First-principles data

* RuAgF6 (R-3), -1.2% uniaxial strain along [0001]: PBEsol (remark: doubtful) mean electron effective mass 1.39 m_e
* Zn<sub>5</sub>Au<sub>2</sub>Y (Immm): r2SCAN-L (remark: doubtful: it includes the strain energy of another functional's geometry) formation energy -0.34 eV/atom
* Sc<sub>5</sub>PSe<sub>4</sub> (I4/m), -0.8% [100] uniaxial strain: PBEsol computed band gap 0.00 eV
* Pt<sub>3</sub>Nb (I4/mmm), +2.4% (001) biaxial strain, out-of-plane dimension fixed: PBEsol mean Fermi velocity 4.378 10⁵ m/s, energy relative to the unstrained cell 29.48 meV/atom, mean in-plane stress, positive in tension 13.12 GPa
* AuPd<sub>3</sub>Sc<sub>4</sub> (Pm): r2SCAN+D3(BJ)-ATM volume 18.7 Å³/atom
* Mn<sub>23</sub>C<sub>6</sub> (Fm-3m), 4.5 GPa: PBEsol (remark: doubtful) density of states within about 0.4 eV of the Fermi level 1.128 states/eV per atom, spin polarisation near the Fermi level 5.78 %, largest spin moment on one atom 1.599 μB
* NbMoCo (P1): PBEsol formation energy 0.08 eV/atom
* Cu<sub>7</sub>Rh (P2/m): r2SCAN computed band gap 0.00 eV
* Na2LiCoH6 (Fm-3m): PET-OMat-S (machine-learned potential) bulk modulus 40 GPa
* PtCo<sub>4</sub>Ti<sub>5</sub> (P4/mmm): PBEsol net magnetic moment 0.23 μB/atom
* Ga<sub>2</sub>Zn<sub>2</sub>S<sub>2</sub>Se<sub>3</sub> (P-3m1): PET-MAD-S 1.6+D3(BJ) (machine-learned potential) volume 21.0 Å³/atom
* CuGe (P2<sub>1</sub>3): PET-OMat-S (machine-learned potential) volume 15.2 Å³/atom